Simulation summary

Formula, Case, Method, Closest bonding distance of adsorbate O to surface Ir [angstrom]
"iPrOH adsorbed on Ir(111), with a quarter layer of O in fcc hollows (2×2)", "molecular adsorption, coverage 0.98 nm⁻²", vdW-DF2, 2.33